Calculated properties

HgO (P3221), +1.5% biaxial strain in the (10-10) plane
functional: r2SCAN-L
remark: doubtful
harmonic average of the effective mass of holes over crystal directions: 2.098 mₑ

F6 N1 O2 Ta1 (C2/m)
functional: r2SCAN+D3(BJ)
remark: doubtful
harmonic average of the effective mass of holes over crystal directions: 6.839 mₑ

cubic BaZrO3 (Pm-3m), -3% biaxial strain in the (110) plane, other dimensions held
functional: GLLB-SC
remark: doubtful
harmonic average of the effective mass of holes over crystal directions: 1.397 mₑ

Pb5 Se1 Te5 Zn1 (P3m1)
functional: LAK
harmonic average of the effective mass of holes over crystal directions: 0.672 mₑ

Al4As3Sb (P-4m2)
functional: DFT-r2SCAN
harmonic average of the effective mass of holes over crystal directions: 0.259 mₑ
arithmetic mean of the Voigt and Reuss shear moduli: 41.18 GPa
E_VRH: 103.3 GPa
C11: 133.3 GPa
C12: 26.35 GPa

LiCdInSe3 (Cm), +2% biaxial strain in the (010) plane
functional: DFT-r2SCAN
remark: doubtful
harmonic average of the effective mass of holes over crystal directions: 0.472 mₑ

Au1 Ga3 O6 (P1̄)
functional: DFT-r2SCAN
harmonic average of the effective mass of holes over crystal directions: 2.407 mₑ

Ag1 Hg1 K1 S2 (P1)
functional: DFT-PBEsol
remark: doubtful
harmonic average of the effective mass of holes over crystal directions: 0.335 mₑ

ZrTeHI (R3m)
functional: DFT (LDA)
harmonic average of the effective mass of holes over crystal directions: 0.601 mₑ

Cd3 Mg2 Se1 Te4 (Cm)
functional: DFT-r2SCAN
harmonic average of the effective mass of holes over crystal directions: 0.341 mₑ

elemental nitrogen (N) (P6₃/mmc)
functional: r2SCAN+rVV10
remark: doubtful
harmonic average of the effective mass of holes over crystal directions: 3.333 mₑ

Ga3Al3P2Sb4 (Cm)
functional: DFT-r2SCAN
harmonic average of the effective mass of holes over crystal directions: 0.175 mₑ

Au1 Rb1 S2 (Cmcm)
functional: DFT (LDA)
remark: doubtful
harmonic average of the effective mass of holes over crystal directions: 1.165 mₑ

Na4GaCl5 (C2/m), +1% biaxial strain in the (001) plane
functional: DFT-PBEsol
harmonic average of the effective mass of holes over crystal directions: 2.157 mₑ
E(ε) − E(0): 0.405 meV/atom
mean in-plane normal stress in the tension-positive convention: 0.459 GPa

Hf1 O10 Ta2 W1 (P4), under an applied pressure of 10 GPa
functional: DFT-r2SCAN
remark: doubtful
harmonic average of the effective mass of holes over crystal directions: 0.578 mₑ

La2 Nb1 O8 Ta1 (C2)
functional: DFT-HSE06
remark: doubtful
harmonic average of the effective mass of holes over crystal directions: 1.795 mₑ